Simulation summary

According to LDA, AlGaIn2O6 (Cm, monoclinic) has a calculated minimum direct band gap of 1.419 eV.

At the PBEsol+SOC level, a two-dimensional crystal of SSeW (remark: doubtful) shows a conduction band minimum below the vacuum level of 3.42 eV.

According to MACE-MPA-0 (machine-learned potential), NbO6ScSr2 (P4/mmm, tetragonal) (remark: without LO-TO splitting) has a highest Γ-point phonon frequency of 759 cm⁻¹.

At the PBEsol level, NiSiW (Amm2, orthorhombic) shows an electronic density of states near the Fermi level (within about 0.4 eV) of 0.612 states/eV per atom.